Computed values

Within RPBE, zinc telluride (ZnTe) is found to have a calculated direct band gap of 1.019 eV. In the lab, it shows a band gap of 2.26 eV (298 K).